Relaxed structures from a DFT study of RhCl(CO)2 adsorbed on Al/Rh-terminated RhAl(110) precovered with 5.9 CH3 per nm²

They can include metastable forms and reference structures, such as a clean host or a free molecule. Learned potentials proposed many of the starting structures, and made any amorphous part.

A slab (Al32C8ClH18O2Rh33), relaxed in rev-vdW-DF2 with the first 32 atoms held:
94
Lattice="10.3569 0 0 -3.4523 9.7646 0 0 0 27.5" pbc="T T F"
Rh 0.863 1.221 6
Al 3.452 1.221 6
Rh 6.042 1.221 6
Al 8.631 1.221 6
Al 0 3.662 6
Rh 2.589 3.662 6
Al 5.178 3.662 6
Rh 7.768 3.662 6
Rh -0.863 6.103 6
Al 1.726 6.103 6
Rh 4.315 6.103 6
Al 6.905 6.103 6
Al -1.726 8.544 6
Rh 0.863 8.544 6
Al 3.452 8.544 6
Rh 6.042 8.544 6
Al 0 0 8.114
Rh 2.589 0 8.114
Al 5.178 0 8.114
Rh 7.768 0 8.114
Rh -0.863 2.441 8.114
Al 1.726 2.441 8.114
Rh 4.315 2.441 8.114
Al 6.905 2.441 8.114
Al -1.726 4.882 8.114
Rh 0.863 4.882 8.114
Al 3.452 4.882 8.114
Rh 6.042 4.882 8.114
Rh -2.589 7.324 8.114
Al 0 7.324 8.114
Rh 2.589 7.324 8.114
Al 5.179 7.324 8.114
Rh 0.908 1.191 10.176
Rh 6.013 1.242 10.181
Al 8.643 1.234 10.243
Rh 7.762 3.645 10.224
Al 0.024 3.661 10.24
Rh 2.592 3.658 10.192
Rh -0.896 6.121 10.247
Al 1.728 6.108 10.249
Rh 4.33 6.094 10.188
Rh 0.874 8.524 10.18
Al 3.456 8.571 10.245
Rh 6.021 8.558 10.185
Al 3.457 1.22 10.265
Al 5.178 3.667 10.282
Al 6.906 6.11 10.262
Al -1.728 8.528 10.266
Rh 0.958 4.878 12.248
Al 5.18 0.006 12.325
Rh 7.824 0.08 12.294
Rh -0.754 2.464 12.283
Al -1.691 4.798 12.322
Rh 2.635 7.372 12.32
Al 5.144 7.362 12.318
Al -3.419 9.747 12.32
Rh -0.828 9.723 12.331
Al 1.745 2.397 12.434
Rh 4.331 2.448 12.361
Al 6.903 2.409 12.437
Al 3.472 4.877 12.366
Rh 6.037 4.916 12.418
Rh 7.709 7.343 12.376
Al -0.001 7.33 12.452
C 7.357 0.925 14.297
C 0.244 2.423 14.292
C 7.002 8.131 14.333
C 5.898 5.34 14.404
C 4.09 2.749 14.506
Rh 7.864 5.513 14.513
Cl -0.014 5.955 14.499
C 2.773 7.487 14.486
C -0.502 9.455 14.466
H 7.206 1.989 14.585
H 1.324 2.374 14.563
H -3.186 9.203 14.561
H 6.502 0.386 14.727
H 5.97 7.922 14.652
H 8.273 0.637 14.831
H -0.202 1.552 14.796
H -0.112 3.343 14.765
H 3.622 3.698 14.797
H 3.712 7.929 14.837
H -0.703 8.443 14.831
H 0.497 9.747 14.816
H 2.221 0.371 14.927
H 3.493 1.929 14.91
H 2.685 6.478 14.903
H 1.942 8.097 14.865
H 5.082 2.725 14.974
H -2.682 7.62 15.067
O 5.058 5.507 15.226
C 7.973 4.284 15.938
O 8.042 3.459 16.743

A slab (Al32C8ClH18O2Rh33), relaxed in rev-vdW-DF2 with the first 32 atoms held:
94
Lattice="10.3569 0 0 -3.4523 9.7646 0 0 0 27.5" pbc="T T F"
Rh 0.863 1.221 6
Al 3.452 1.221 6
Rh 6.042 1.221 6
Al 8.631 1.221 6
Al 0 3.662 6
Rh 2.589 3.662 6
Al 5.178 3.662 6
Rh 7.768 3.662 6
Rh -0.863 6.103 6
Al 1.726 6.103 6
Rh 4.315 6.103 6
Al 6.905 6.103 6
Al -1.726 8.544 6
Rh 0.863 8.544 6
Al 3.452 8.544 6
Rh 6.042 8.544 6
Al 0 0 8.114
Rh 2.589 0 8.114
Al 5.178 0 8.114
Rh 7.768 0 8.114
Rh -0.863 2.441 8.114
Al 1.726 2.441 8.114
Rh 4.315 2.441 8.114
Al 6.905 2.441 8.114
Al -1.726 4.882 8.114
Rh 0.863 4.882 8.114
Al 3.452 4.882 8.114
Rh 6.042 4.882 8.114
Rh -2.589 7.324 8.114
Al 0 7.324 8.114
Rh 2.589 7.324 8.114
Al 5.179 7.324 8.114
Rh 0.857 1.236 10.185
Rh 6.063 1.204 10.18
Al 8.634 1.206 10.244
Al 5.181 3.643 10.248
Al 0.006 3.66 10.248
Rh 7.757 3.667 10.184
Rh -0.875 6.118 10.2
Al 1.71 6.102 10.245
Rh 4.33 6.109 10.218
Rh 6.04 8.546 10.177
Rh 0.828 8.564 10.176
Al 3.457 1.228 10.28
Rh 2.628 3.638 10.252
Al 6.909 6.101 10.264
Al -1.734 8.546 10.269
Al 3.438 8.526 10.253
Rh 0.8 4.883 12.246
Rh 2.571 0.007 12.34
Al 6.973 2.386 12.324
Rh 9.494 2.407 12.314
Al 3.443 4.947 12.33
Rh 2.527 7.278 12.296
Rh 7.762 7.283 12.331
Al 1.713 9.746 12.306
Rh 4.302 9.684 12.339
Al -3.444 9.753 12.337
Rh 4.419 2.412 12.387
Rh 6.089 4.822 12.383
Al -1.715 4.868 12.372
Al 5.208 7.326 12.394
Al 1.761 2.419 12.479
Al 0.012 7.36 12.46
C 1.514 7.323 14.303
C 5.083 1.815 14.395
C 6.249 4.576 14.39
C 7.026 7.571 14.375
C 2.212 0.208 14.478
C 9.245 2.561 14.468
Cl 1.834 3.695 14.546
Rh 4.293 4.258 14.514
C 4.335 9.372 14.48
H 4.885 0.752 14.624
H 0.44 7.48 14.56
H 6.13 1.996 14.681
H 6.063 7.141 14.689
H 7.04 8.604 14.732
H 1.201 0.517 14.781
H 8.259 2.255 14.834
H -0.908 3.573 14.837
H 1.775 6.37 14.774
H 2.032 8.148 14.812
H 4.231 8.335 14.815
H 8.708 0.025 14.899
H 6.938 0.167 14.89
H 2.9 0.947 14.894
H -0.366 1.878 14.896
H 7.8 7.001 14.905
H -1.05 8.993 14.933
H 4.46 2.336 15.181
O 7.102 4.596 15.213
C 4.119 5.549 15.869
O 4.003 6.383 16.659

A slab (Al32C8ClH18O2Rh33), relaxed in rev-vdW-DF2 with the first 32 atoms held:
94
Lattice="10.3569 0 0 -3.4523 9.7646 0 0 0 27.5" pbc="T T F"
Rh 0.863 1.221 6
Al 3.452 1.221 6
Rh 6.042 1.221 6
Al 8.631 1.221 6
Al 0 3.662 6
Rh 2.589 3.662 6
Al 5.178 3.662 6
Rh 7.768 3.662 6
Rh -0.863 6.103 6
Al 1.726 6.103 6
Rh 4.315 6.103 6
Al 6.905 6.103 6
Al -1.726 8.544 6
Rh 0.863 8.544 6
Al 3.452 8.544 6
Rh 6.042 8.544 6
Al 0 0 8.114
Rh 2.589 0 8.114
Al 5.178 0 8.114
Rh 7.768 0 8.114
Rh -0.863 2.441 8.114
Al 1.726 2.441 8.114
Rh 4.315 2.441 8.114
Al 6.905 2.441 8.114
Al -1.726 4.882 8.114
Rh 0.863 4.882 8.114
Al 3.452 4.882 8.114
Rh 6.042 4.882 8.114
Rh -2.589 7.324 8.114
Al 0 7.324 8.114
Rh 2.589 7.324 8.114
Al 5.179 7.324 8.114
Rh 0.844 1.23 10.175
Rh 6.062 1.209 10.191
Al 8.622 1.224 10.246
Rh 2.617 3.641 10.187
Rh 7.741 3.683 10.226
Rh -0.843 6.092 10.223
Rh 4.293 6.113 10.208
Al 6.902 6.114 10.22
Rh 0.835 8.55 10.192
Rh 6.041 8.556 10.156
Al 3.457 1.23 10.258
Al 0.001 3.674 10.255
Al 5.179 3.675 10.273
Al 1.71 6.112 10.261
Al -1.722 8.54 10.254
Al 3.444 8.558 10.255
Rh 7.669 7.323 12.215
Al 5.127 0.013 12.341
Rh 7.75 0.049 12.29
Rh 2.549 0.052 12.335
Al 1.696 2.46 12.344
Rh 4.329 2.495 12.303
Rh 9.481 2.453 12.323
Rh 0.868 4.914 12.277
Rh 2.534 7.394 12.342
Al 6.857 2.457 12.408
Al -1.715 4.853 12.434
Al 3.371 4.899 12.414
Rh 5.96 5.003 12.402
Al 5.11 7.416 12.356
Al 6.867 9.76 12.372
Al -0.1 7.336 12.733
C 1.818 4.417 14.239
C 5.229 2.133 14.309
C 5.207 9.288 14.252
C 5.761 5.326 14.408
C 2.389 0.357 14.485
C -0.781 2.514 14.485
Rh 7.643 5.816 14.517
C 2.594 7.551 14.503
H 6.24 2.473 14.622
H 1.772 3.37 14.582
H 2.807 4.782 14.58
H 5.179 8.24 14.595
H 6.21 9.647 14.553
H 5.15 1.094 14.667
H 2.298 1.403 14.808
H -0.59 3.535 14.826
H 1.077 4.99 14.812
H 7.941 0.089 14.863
H 0.021 1.863 14.861
H 8.626 2.166 14.907
H 4.53 2.755 14.885
H 1.771 6.979 14.933
H 3.533 7.123 14.868
H 2.531 8.587 14.861
H -1.904 9.546 14.893
H -0.141 9.723 14.925
Cl -0.653 6.984 15.02
O 4.884 5.259 15.212
C 7.77 4.762 16.099
O 7.82 4.088 17.031

A slab (Al32C8ClH18O2Rh33), relaxed in rev-vdW-DF2 with the first 32 atoms held:
94
Lattice="10.3569 0 0 -3.4523 9.7646 0 0 0 27.5" pbc="T T F"
Rh 0.863 1.221 6
Al 3.452 1.221 6
Rh 6.042 1.221 6
Al 8.631 1.221 6
Al 0 3.662 6
Rh 2.589 3.662 6
Al 5.178 3.662 6
Rh 7.768 3.662 6
Rh -0.863 6.103 6
Al 1.726 6.103 6
Rh 4.315 6.103 6
Al 6.905 6.103 6
Al -1.726 8.544 6
Rh 0.863 8.544 6
Al 3.452 8.544 6
Rh 6.042 8.544 6
Al 0 0 8.114
Rh 2.589 0 8.114
Al 5.178 0 8.114
Rh 7.768 0 8.114
Rh -0.863 2.441 8.114
Al 1.726 2.441 8.114
Rh 4.315 2.441 8.114
Al 6.905 2.441 8.114
Al -1.726 4.882 8.114
Rh 0.863 4.882 8.114
Al 3.452 4.882 8.114
Rh 6.042 4.882 8.114
Rh -2.589 7.324 8.114
Al 0 7.324 8.114
Rh 2.589 7.324 8.114
Al 5.179 7.324 8.114
Rh 0.881 1.202 10.193
Al 3.465 1.222 10.247
Rh 6.057 1.214 10.178
Rh 2.575 3.656 10.212
Rh 7.772 3.655 10.226
Rh -0.889 6.121 10.18
Rh 4.303 6.101 10.218
Rh 0.89 8.527 10.209
Al -1.723 8.554 10.231
Rh 6.006 8.566 10.181
Al 8.64 1.233 10.261
Al -0.004 3.66 10.251
Al 5.19 3.674 10.269
Al 1.718 6.093 10.253
Al 6.893 6.112 10.259
Al 3.461 8.555 10.252
Rh 2.638 0.031 12.341
Al 5.191 0.022 12.341
Rh 7.785 0.042 12.344
Rh -0.843 2.467 12.323
Rh 4.322 2.461 12.282
Rh 0.83 4.887 12.293
Rh 6.073 4.911 12.346
Rh -2.548 7.373 12.255
Al 1.699 2.408 12.418
Al 6.876 2.425 12.426
Al 3.386 4.782 12.377
Al -1.704 4.916 12.386
Al -0.016 7.326 12.359
Rh 2.574 7.357 12.386
Al 5.211 7.373 12.358
Al -3.434 9.752 12.372
C 5.27 2.108 14.246
C -0.129 5.433 14.25
C 7.167 8.032 14.245
Rh 4.047 6 14.34
C -0.012 2.215 14.355
C 2.54 7.29 14.416
C 2.844 0.157 14.498
C 7.776 0.196 14.506
H 6.287 2.436 14.542
H 5.162 1.092 14.644
H 1.011 2.532 14.638
H -1.144 5.101 14.558
H -0.076 6.481 14.596
H 6.225 7.587 14.597
H 7.124 9.093 14.55
H -0.145 1.212 14.777
H 2.95 1.191 14.84
H 4.604 2.777 14.801
Cl 6.307 5.053 14.825
H -2.371 7.58 14.82
H 0.264 9.353 14.849
H 8.042 1.199 14.852
H -0.692 2.9 14.88
H 0.574 4.849 14.858
H 5.053 9.25 14.91
H 3.346 9.696 14.912
H -1.497 9.487 14.958
O 1.921 7.763 15.309
C 3.236 4.885 15.657
O 2.68 4.181 16.382

A slab (Al32C8ClH18O2Rh33), relaxed in rev-vdW-DF2 with the first 32 atoms held:
94
Lattice="10.3569 0 0 -3.4523 9.7646 0 0 0 27.5" pbc="T T F"
Rh 0.863 1.221 6
Al 3.452 1.221 6
Rh 6.042 1.221 6
Al 8.631 1.221 6
Al 0 3.662 6
Rh 2.589 3.662 6
Al 5.178 3.662 6
Rh 7.768 3.662 6
Rh -0.863 6.103 6
Al 1.726 6.103 6
Rh 4.315 6.103 6
Al 6.905 6.103 6
Al -1.726 8.544 6
Rh 0.863 8.544 6
Al 3.452 8.544 6
Rh 6.042 8.544 6
Al 0 0 8.114
Rh 2.589 0 8.114
Al 5.178 0 8.114
Rh 7.768 0 8.114
Rh -0.863 2.441 8.114
Al 1.726 2.441 8.114
Rh 4.315 2.441 8.114
Al 6.905 2.441 8.114
Al -1.726 4.882 8.114
Rh 0.863 4.882 8.114
Al 3.452 4.882 8.114
Rh 6.042 4.882 8.114
Rh -2.589 7.324 8.114
Al 0 7.324 8.114
Rh 2.589 7.324 8.114
Al 5.179 7.324 8.114
Rh 0.872 1.217 10.217
Rh 6.005 1.229 10.188
Al 8.617 1.224 10.239
Rh 7.791 3.638 10.181
Rh 2.568 3.663 10.202
Al 5.193 3.664 10.234
Rh -0.874 6.122 10.199
Al 1.743 6.106 10.24
Rh 4.348 6.071 10.181
Al 6.915 6.118 10.236
Rh 0.89 8.502 10.235
Rh 6 8.569 10.217
Al 3.454 1.223 10.259
Al 0.019 3.676 10.255
Al 3.453 8.545 10.253
Al -1.716 8.563 10.259
Rh 2.663 0.055 12.324
Rh 7.751 0.072 12.312
Rh -0.878 2.498 12.335
Rh 4.396 2.506 12.284
Rh 0.962 4.917 12.269
Rh 6.122 4.921 12.315
Al 8.626 4.884 12.297
Rh -2.551 7.33 12.256
Rh 2.704 7.345 12.31
Al 6.88 9.74 12.34
Al 6.916 2.438 12.386
Al 3.516 4.84 12.362
Al -0.001 7.29 12.441
Al 5.173 7.302 12.394
Al 1.715 9.759 12.382
Al 1.784 2.474 12.455
C 0.468 6.257 14.236
C 7.245 0.801 14.344
Rh 0.619 1.359 14.335
C 3.912 3.33 14.278
C 3.687 7.271 14.301
C 0.335 9.623 14.273
C -0.652 2.799 14.406
H 0.805 5.208 14.416
C 6.567 4.984 14.45
Cl 7.28 8.36 14.542
H 1.262 9.058 14.493
H 7.201 1.874 14.618
H 3.82 4.4 14.558
H 4.756 7.369 14.586
H 3.008 2.847 14.667
H 7.449 5.563 14.747
H -0.528 6.32 14.705
H -0.459 9.02 14.742
H 6.34 0.357 14.777
H 3.857 0.824 14.781
H 4.798 2.987 14.827
H 3.349 6.329 14.758
H 1.175 6.882 14.792
H 3.204 8.115 14.807
H 8.132 0.408 14.861
H 6.675 3.978 14.872
H 5.692 5.465 14.903
O -1.1 3.562 15.196
C 1.526 1.527 16.014
O 2.022 1.639 17.048

A slab (Al32C8ClH18O2Rh33), relaxed in rev-vdW-DF2 with the first 32 atoms held:
94
Lattice="10.3569 0 0 -3.4523 9.7646 0 0 0 27.5" pbc="T T F"
Rh 0.863 1.221 6
Al 3.452 1.221 6
Rh 6.042 1.221 6
Al 8.631 1.221 6
Al 0 3.662 6
Rh 2.589 3.662 6
Al 5.178 3.662 6
Rh 7.768 3.662 6
Rh -0.863 6.103 6
Al 1.726 6.103 6
Rh 4.315 6.103 6
Al 6.905 6.103 6
Al -1.726 8.544 6
Rh 0.863 8.544 6
Al 3.452 8.544 6
Rh 6.042 8.544 6
Al 0 0 8.114
Rh 2.589 0 8.114
Al 5.178 0 8.114
Rh 7.768 0 8.114
Rh -0.863 2.441 8.114
Al 1.726 2.441 8.114
Rh 4.315 2.441 8.114
Al 6.905 2.441 8.114
Al -1.726 4.882 8.114
Rh 0.863 4.882 8.114
Al 3.452 4.882 8.114
Rh 6.042 4.882 8.114
Rh -2.589 7.324 8.114
Al 0 7.324 8.114
Rh 2.589 7.324 8.114
Al 5.179 7.324 8.114
Rh 0.833 1.232 10.187
Rh 6.029 1.233 10.184
Rh 2.605 3.657 10.185
Rh 7.771 3.66 10.19
Rh -0.849 6.093 10.195
Rh 4.335 6.085 10.217
Al -1.737 8.544 10.222
Al 3.455 8.549 10.221
Rh 6.038 8.544 10.212
Rh 0.854 8.551 10.181
Al 3.435 1.214 10.26
Al 8.613 1.217 10.274
Al 0.005 3.674 10.276
Al 5.178 3.665 10.298
Al 1.744 6.115 10.26
Al 6.913 6.104 10.28
Al 1.7 2.451 12.319
Rh 0.903 4.968 12.326
Rh -2.525 7.359 12.277
Rh 2.578 7.424 12.253
Rh -0.904 9.713 12.253
Rh 4.216 9.752 12.276
Al 5.109 0.044 12.365
Al 10.304 0.038 12.383
Rh 4.24 2.411 12.366
Al 6.888 2.442 12.356
Rh 9.478 2.462 12.365
Al -1.718 4.896 12.359
Rh 6.035 4.907 12.378
Al 0.032 7.331 12.376
Al 5.181 7.312 12.385
Al 3.423 4.869 12.452
C 4.189 8.188 14.107
C -2.52 8.967 14.125
C 1.88 4.83 14.311
C 4.307 2.107 14.527
C -0.736 2.379 14.535
H 3.259 7.753 14.521
H -2.56 7.921 14.498
H 4.228 9.236 14.481
H -1.591 9.405 14.538
C 6.45 4.769 14.558
H 2.952 4.963 14.586
H 5.001 7.66 14.65
H -3.353 9.482 14.644
H 6.55 5.883 14.665
H 1.589 3.87 14.761
H 7.361 4.205 14.791
H 1.382 5.649 14.843
H 3.723 1.24 14.862
H 8.81 1.763 14.947
H 0.221 1.963 14.886
H 5.339 1.978 14.886
H -0.816 3.396 14.94
H 3.887 3.003 15.003
H 5.548 4.326 14.979
O -0.738 6.144 16.366
C -1.884 6.052 16.486
Rh 6.637 5.949 16.658
Cl 4.32 5.823 16.802
C 6.686 6.797 18.293
O 6.711 7.34 19.305

A slab (Al32C6H18Rh32), relaxed in rev-vdW-DF2 with the first 32 atoms held:
88
Lattice="10.3569 0 0 -3.4523 9.7646 0 0 0 27.5" pbc="T T F"
Rh 0.863 1.221 6
Al 3.452 1.221 6
Rh 6.042 1.221 6
Al 8.631 1.221 6
Al 0 3.662 6
Rh 2.589 3.662 6
Al 5.178 3.662 6
Rh 7.768 3.662 6
Rh -0.863 6.103 6
Al 1.726 6.103 6
Rh 4.315 6.103 6
Al 6.905 6.103 6
Al -1.726 8.544 6
Rh 0.863 8.544 6
Al 3.452 8.544 6
Rh 6.042 8.544 6
Al 0 0 8.114
Rh 2.589 0 8.114
Al 5.178 0 8.114
Rh 7.768 0 8.114
Rh -0.863 2.441 8.114
Al 1.726 2.441 8.114
Rh 4.315 2.441 8.114
Al 6.905 2.441 8.114
Al -1.726 4.882 8.114
Rh 0.863 4.882 8.114
Al 3.452 4.882 8.114
Rh 6.042 4.882 8.114
Rh -2.589 7.324 8.114
Al 0 7.324 8.114
Rh 2.589 7.324 8.114
Al 5.179 7.324 8.114
Rh 0.856 1.226 10.194
Rh 6.048 1.216 10.194
Rh 2.61 3.649 10.187
Rh 7.772 3.661 10.182
Rh -0.826 6.077 10.191
Rh 4.278 6.129 10.191
Al 6.905 6.103 10.243
Rh 6.037 8.544 10.182
Rh 0.843 8.557 10.187
Al 3.452 1.221 10.292
Al 8.631 1.221 10.27
Al 0.005 3.656 10.271
Al 5.187 3.675 10.256
Al 1.726 6.103 10.268
Al -1.735 8.531 10.255
Al 3.448 8.55 10.27
Rh 6.044 4.904 12.243
Rh 7.765 7.302 12.243
Rh 7.751 0.007 12.336
Rh -0.845 2.436 12.338
Rh 0.872 4.881 12.341
Rh 2.582 7.329 12.34
Al 5.156 0.003 12.363
Al 1.748 2.439 12.362
Rh 4.361 2.478 12.378
Al 6.926 2.457 12.373
Al 3.449 4.876 12.381
Al 8.616 4.878 12.41
Al 0.003 7.33 12.38
Al 5.193 7.327 12.409
Rh -0.91 9.728 12.377
Al 6.882 9.749 12.374
C 8.948 2.826 14.418
C 1.458 4.487 14.409
C 2.007 7.732 14.41
C 4.886 9.371 14.409
C 4.467 2.622 14.547
C -1.019 9.584 14.546
H 7.937 2.524 14.736
H 2.458 4.807 14.742
H 1.008 7.412 14.746
H 5.9 9.669 14.723
H 1.311 3.454 14.759
H -1.257 3.86 14.764
H 4.735 8.337 14.754
H 2.153 8.766 14.757
H 7.627 0.25 14.946
H 1.783 0.621 14.924
H 5.117 1.82 14.925
H -0.691 2.182 14.948
H 4.869 3.581 14.898
H 0.721 5.123 14.918
H 2.747 7.099 14.919
H -1.421 8.624 14.897
H 3.462 2.475 14.958
H -0.014 9.731 14.958
